First-principles data

| crystal | space group | system | functional | remark | result |
|---|---|---|---|---|---|
| Cu₃PdLa₂Ge₄ | P4̄m2 | neutral antisite Cu on the La sublattice (CuLa), 30-atom cell, chemical potentials of the pure elements | DFT-HSE06 | doubtful: it includes the strain energy of another functional's geometry | defect formation energy 4.81 eV |
| Zn₂CaNa₂O₄ | C2/m | neutral Li interstitial (Liᵢ), 27-atom cell, chemical potentials of the pure elements | MACE-MPA-0 (machine-learned potential) | - | defect formation energy -0.47 eV |
| Ga2TeSe4 | I4/m | - | PBEsol+D3(BJ) | - | calculated band-gap energy 1.27 eV |
| Al₂Ga₃P₃Sb₂ | R3m | - | HISS+SOC | - | calculated min. direct gap 0.453 eV |